Simulation summary

zinc silicon nitride (ZnSiN$_{2}$) (No. 160), C at the N position ($\mathrm{C_{N}}$) (next to 1 Si), 7.14% C-doped, at a (0001) biaxial strain of -1.2% (ordered structure's axes) / DFT (PBEsol) / calculated widest band gap in the vicinity of the Fermi level: 0.417 eV / calculated ε(lowest unoccupied) − ε(highest occupied): 0.000 eV
NiRu(110) surface (No. 123), 7.3 Å slab / DFT-LDA / electronic density of states near the Fermi level (within about 0.2 eV): 1.718 states/eV per atom
Mo$_{3}$RuSi$_{4}$ (No. 187) / DFT (PBE) (remark: doubtful: it includes the strain energy of another functional's geometry) / E$_{f}$: -0.3 eV atom⁻¹
tantala (Ta$_{2}$O$_{5}$) (No. 65), (010) surface plane, 6.5 Å slab / HSE06@PBE / IP: 6.8 eV
BiSb3Te6, sheet / PBE+D3 / IP: 4.9 eV
In$_{3}$Sb$_{3}$SeTe$_{8}$ (No. 8) / PBE+D3(BJ) / calculated VBM–CBM gap: 0.0 eV
NaBiO3 (R-3c) / SevenNet-l3i5+D3(BJ) (machine-learned potential) / elastic stiffness c44: 32.46 GPa / highest Γ-point phonon frequency of the simulation cell: 670.8 1/cm / ν$_{H}$: 0.332 / polycrystalline P-wave velocity: 4.756 km s⁻¹ / polycrystalline shear wave velocity: 2.386 km s⁻¹ / Debye temperature (elastic): 334.0 K
Hf$_{3}$O$_{8}$Ti (No. 121) / PBE+U / volume per atom: 11 Å³ per atom
AlAs$_{2}$Ga$_{2}$Sb(100) surface (No. 31), 4.1 Å slab / DFT (PBEsol) / mean NN distance: 2.447 Å / film thickness (nucleus to nucleus): 2.961 Å / minimum distance between any two atoms: 2.404 Å
Ta3GeSi5, (001) film, about 13 Å thick ({0001} on the underlying hexagonal axes) / DFT (PBE) / electronic density of states near the Fermi level (within about 0.2 eV): 0.632 states/eV per atom
3R-MoSSe (No. 160), sheet, 5 ML / optB86b-vdW (remark: doubtful) / workfunction: 6.1 eV
Pb$_{2}$SeTe(11-20) surface (No. 166), 6.7 Å slab / LAK / electron affinity χ: 4.4 eV
VW3 (Cmmm) / PET-MAD-S 1.6 (machine-learned potential) / volume per atom: 15 Å³ per atom
Ge5SiN8 (I-4), neutral Ge vacancy (site 1 of 2), 28-atom cell / DFT (PBEsol) / net spin magnetization integrated over the cell: 4.001 Bohr magnetons / largest local magnetic moment (spin contribution): 0.476 Bohr magnetons
ZrGe2Si3N8 (Pm) / DFT (PBEsol) / harmonic mean of the directional hole effective masses: 1.211 m0
willemite-II silicon nitride, Se at the N position ($\mathrm{Se_{N}}$), 1 out of 16 / SevenNet-0 (machine-learned potential) / substitution energy E$_{sub}$: 5.2 eV
HfS$_{4}$Zr (No. 12), sheet, thickness 1 layer / HSE06@PBE / calculated VBM–CBM gap: 2.2 eV
BiNaY(001) surface (No. 139), 8.3 Å slab / DFT (PBEsol) / workfunction: 3.1 eV
AlGa$_{2}$In$_{3}$N$_{6}$ (No. 157) / DFT (PBEsol) / harmonic mean of the directional hole effective masses: 0.251 m0 / G$_{VRH}$: 72.52 GPa / Young's modulus (Voigt–Reuss–Hill average): 188.5 GPa / highest Γ-point phonon frequency of the simulation cell: 691.6 1/cm / alloy formation enthalpy from the P3m1 parent compounds InGaN$_{2}$ and InAlN$_{2}$: -0.703 meV per atom / ν$_{H}$: 0.300
Al2Si2O7 (C2/c), (001) surface, 4.4 Å film / DFT (PBE) / IP: 6.3 eV
tapiolite iron(II) tantalate(100) surface, 9.6 Å slab / AM05 / net magnetization: 0.4 Bohr magnetons per atom
Cd$_{6}$HgSe$_{8}$Zn (No. 1) / revTPSS (remark: doubtful: it includes the strain energy of another functional's geometry) / alloy formation enthalpy from the Pc parent compounds Cd$_{3}$ZnSe$_{4}$ and Cd$_{3}$HgSe$_{4}$: -0.466 meV per atom
AgZr$_{3}$ (No. 221), neutral interstitial O atom ($\mathrm{O_{i}}$), 32-atom cell, Zr-rich growth conditions / MACE-MPA-0 (machine-learned potential) / energy of formation: -5.2 eV
Bi$_{2}$Ir(010) surface (No. 14), 10.2 Å slab / DFT (PBEsol) / specific surface energy: 0.9 J/m2
Hf$_{2}$N$_{3}$Zr$_{2}$ (No. 160), O at the N position ($\mathrm{O_{N}}$) (next to 6 Hf), 1 out of 12 / DFT (PBEsol) / lattice parameter a: 3.187 Å / cell length c: 31.54 Å / average distance from the dopant site to its 6 nearest neighbors: 2.289 Å / volumetric strain based on volume per atom: -0.008 %
BaHfN$_{2}$(11-20) surface (No. 160), 9.1 Å slab / r2SCAN+rVV10 / electron affinity χ: 2.4 eV
BaMn$_{2}$Sb$_{2}$ (No. 139), neutral Sb monovacancy ($\mathrm{V_{Sb}}$), 25-atom cell, chemical potentials of the pure elements / DFT (PBEsol) / energy of formation: 2.7 eV
chalcopyrite zinc tin phosphide(110) surface (No. 122), 8.0 Å slab / PBE0@PBE / calculated minimum vertical band gap: 2.454 eV; vs experiment: bulk ZnSnP2 (chalcopyrite, I-42d): band gap 1.45 eV
GaAlAs2, (11-20) film, about 10 Å thick ({110} on the underlying cubic axes) / PBEsol+D3 / electron affinity χ: 4.4 eV
Ga$_{2}$SSe, sheet / SevenNet-l3i5+D3(BJ) (machine-learned potential) / ΔE$_{mix}$ vs. isostructural 2D GaSe and 2D GaS: 1.195 meV per atom
Ga$_{3}$InSe$_{4}$ (No. 11), sheet, thickness 1 layer / HSE06@PBE / calculated VBM–CBM gap: 2.6 eV
BInNP (No. 156) / r2SCAN meta-GGA (remark: doubtful: so small a gap may close between the k-points) / calculated VBM–CBM gap: 0.1 eV